## Sb2Se in P2_1/m, #11
r²SCAN+rVV10 results
electrons per atom (filled shells, Sb 5s): 1.8
band centre from the Fermi level (filled shells, Sb 5s): -9.27 eV
electrons per atom (filled shells, Sb 5p): 3.0
band centre from the Fermi level (filled shells, Sb 5p): -3.63 eV
electrons per atom (filled shells, Se 4p): 4.4
band centre from the Fermi level (filled shells, Se 4p): -3.17 eV

## Ti3VC2As2 in P3m1, #156
r²SCAN results
electrons per atom (filled shells, Ti 3d): 2.9
band centre from the Fermi level (filled shells, Ti 3d): -2.65 eV
electrons per atom (filled shells, V 3d): 3.9
band centre from the Fermi level (filled shells, V 3d): -2.49 eV
electrons per atom (filled shells, C 2p): 3.4
band centre from the Fermi level (filled shells, C 2p): -3.57 eV

## SrGeSeO6 in P312, #149
r²SCAN results
electrons per atom (filled shells, O 2p): 5.0
band centre from the valence band top (filled shells, O 2p): -2.11 eV

## Rb2PtBr4 in I4/mmm, #139
r²SCAN+rVV10 results
electrons per atom (filled shells, Rb 4p): 6.0
band centre from the valence band top (filled shells, Rb 4p): -9.76 eV
electrons per atom (filled shells, Pt 5d): 8.8
band centre from the valence band top (filled shells, Pt 5d): -1.47 eV
electrons per atom (filled shells, Br 4p): 5.5
band centre from the valence band top (filled shells, Br 4p): -2.22 eV

## LaCo2Ga in Pmma, #51
r²SCAN results
electrons per atom (filled shells, La 5d): 2.3
band centre from the Fermi level (filled shells, La 5d): -2.38 eV
electrons per atom (filled shells, La 4f): 0.2
band centre from the Fermi level (filled shells, La 4f): -1.50 eV
electrons per atom (filled shells, Co 3d): 7.7
band centre from the Fermi level (filled shells, Co 3d): -2.59 eV

## K2UOs3O12 in C2, #5
r²SCAN results
electrons per atom (filled shells, K 3p): 6.0
band centre from the Fermi level (filled shells, K 3p): -13.61 eV
electrons per atom (filled shells, U 6d): 1.7
band centre from the Fermi level (filled shells, U 6d): -4.77 eV
electrons per atom (filled shells, U 5f): 2.5
band centre from the Fermi level (filled shells, U 5f): -3.03 eV

## Ca5Al2 in R-3m
r²SCAN results
electrons per atom (filled shells, Al 3p): 3.9
band centre from the Fermi level (filled shells, Al 3p): -0.82 eV

## MnFeIr2 in P4/mmm
r²SCAN results
electrons per atom (filled shells, Mn 3d): 5.5
band centre from the Fermi level (filled shells, Mn 3d): -3.38 eV
electrons per atom (filled shells, Fe 3d): 6.4
band centre from the Fermi level (filled shells, Fe 3d): -3.89 eV
electrons per atom (filled shells, Ir 5d): 8.1
band centre from the Fermi level (filled shells, Ir 5d): -3.42 eV

## BaIrAuBi2 in P2_1/m, #11
r²SCAN+rVV10 results
electrons per atom (filled shells, Ba 5p): 6.0
band centre from the Fermi level (filled shells, Ba 5p): -13.66 eV
electrons per atom (filled shells, Ir 5d): 8.3
band centre from the Fermi level (filled shells, Ir 5d): -2.32 eV
electrons per atom (filled shells, Au 5d): 9.8
band centre from the Fermi level (filled shells, Au 5d): -4.42 eV

## ScPtCuSn in F-43m
r²SCAN results
electrons per atom (filled shells, Sn 5s): 1.4
band centre from the Fermi level (filled shells, Sn 5s): -8.52 eV
electrons per atom (filled shells, Sn 5p): 3.2
band centre from the Fermi level (filled shells, Sn 5p): -3.89 eV

## BaCa3Rh in Imm2, #44
r²SCAN results
electrons per atom (filled shells, Ba 5p): 6.0
band centre from the Fermi level (filled shells, Ba 5p): -14.09 eV
electrons per atom (filled shells, Rh 4d): 9.1
band centre from the Fermi level (filled shells, Rh 4d): -1.95 eV

## 6H-TlNiF3
r²SCAN+U results
electrons per atom (filled shells, F 2p): 5.7
band centre from the valence band top (filled shells, F 2p): -3.16 eV